Computed values

| Compound | Case | Functional | d_min(Mg–O), q = +2 [angstrom] | Δr(Mg) from the lattice site, q = +2 [angstrom] |
|---|---|---|---|---|
| cubic perovskite SrTiO3 | Mg_{Sr} | r2SCAN | 2.16 | 0.53 |